Computed values

According to DFT-r2SCAN, orthorhombic La₂GaP [No. 63] has an ω_p (E ∥ a) of 2.6 eV, a plasma frequency along the b axis of 0.56 eV and a c-axis plasma frequency of 2.9 eV.
According to HSE06+SOC, orthorhombic ordered In₀.₅Ga₀.₅N [No. 26] has an intrinsic conductivity normalised by the relaxation time τ at 900 K of 0.00030 ×10¹⁸ per Ω m s.